[HSE06] an O vacancy with added S near the interface of amorphous HfO2 on amorphous In2O3, 1.0 Å into the amorphous HfO2 from interface 1 (remark: one site in one model; includes a wider rearrangement of the stack; its depth differs with its charge; this method missed its lab check): transition level above valence band of amorphous In2O3 (+6/+2) = 1.28 eV